Calculated properties

CrCo₃, (0001) slab, around 8 Å in thickness; PBEsol+SOC (remark: doubtful); near-Fermi-level density of states (DOS, window half-width ≈ 0.2 eV) 1.009 states/eV per atom; maximum site-projected spin moment 2.012 μ_B; maximum absolute local orbital moment 0.050 μ_B